Computed values

## tetragonal Zr5Te2 (I4/mmm, No. 139)
r2SCAN+D4 results
mass per unit volume: 6.72 g/cm3
D(E_F): 0.542 per eV per atom